| Crystal | Functional | Remark | Formation energy relative to CH4(g) and H2(g) [eV] |
|---|---|---|---|
| CCHCHCHC/Ru(10-11) adsorption system | r2SCAN+rVV10//rev-vdW-DF2 | the same calculation in rev-vdW-DF2 missed its lab check | 4.00 |